[hybrid DFT (HSE06)] Sr2Au in I4/mcm, #140, Cu_Au defect, 1 in 8 (remark: doubtful: it includes the strain energy of another functional's geometry): substitution energy E_sub = 1.51 eV
[hybrid DFT (HSE06)] SrHgSn in Cmc2_1, #36: electronic density of states near the Fermi level (within about 0.4 eV) = 0.113 states/eV per atom
[DFT (r2SCAN)] Ba2CaB2Se5S in P1: calculated band-gap energy = 2.15 eV
[DFT (PBEsol)] Mn5ZnGa2 in I4/mmm, #139, (100) surface, 3.8 Å film (remark: doubtful): γ_surf = 1.98 J m⁻²
[DFT (r2SCAN)] RbAgSiF6 in P312, neutral F interstitial, 27-atom cell: largest atomic shift in the host crystal = 0.593 Å
[DFT (r2SCAN)] Ca2PbBr6 in P-31m, #162, (10-11) surface, 9.0 Å film: γ_surf = 0.20 J m⁻²
[DFT (PBEsol)] NaMgCuF6 in P312, #149: C44 = 17.30 GPa, maximum local spin moment = 1.120 Bohr magnetons, polycrystalline Poisson's ratio ν (Hill average) = 0.278, longitudinal sound speed in the polycrystalline material = 4.620 km s⁻¹, transverse wave speed cT in a polycrystalline solid = 2.562 km s⁻¹, θD from elastic constants = 365.6 K
[DFT (r2SCAN)] BaSrPdAg3Ga4 in I2_12_12_1, #24: average distance d_avg from Sr to the 18 nearest atoms = 3.550 Å
[hybrid DFT (HSE06)] Zn2SnO4 in Cmmm, (110) surface, 14.4 Å film: calculated band-gap energy = 2.91 eV
[DFT (r2SCAN)] VPd7 in I4/mmm, #139, (100) surface, 7.7 Å film: electronic density of states near the Fermi level (within about 0.2 eV) = 0.794 states/eV per atom
[DFT (PBEsol)] Mn2Ge in P6_3/mmc, #194, (10-10) surface, 10.7 Å film: γ_surf = 2.03 J m⁻²
[hybrid DFT (HSE06)] Sc4Pd2AgIn in R-3m, (10-10) surface, 5.5 Å film: calculated band-gap energy = 0.00 eV
[r2SCAN+rVV10] Cd4HgZnTe6 in Cm, #8, V_Te^{0} defect (site 4 of 6), 36-atom cell, from the pure elements (remark: doubtful: it includes the strain energy of another functional's geometry): ΔEf = 2.13 eV
[hybrid DFT (HSE06)] Zr2BTe in P6_3/mmc, #194, (11-20) surface, 9.0 Å film: calculated band-gap energy = 0.00 eV
[r2SCAN+SOC] Cs2TlMnCl6 in Fm-3m, #225, (110) surface, 7.5 Å film: γ_surf = 0.19 J m⁻²
[DFT (PBEsol)] Hf6ZrTiN2 in Fm-3m, #225: longitudinal sound speed in the polycrystalline material = 4.836 km s⁻¹, transverse wave speed cT in a polycrystalline solid = 2.743 km s⁻¹, θD from elastic constants = 350.0 K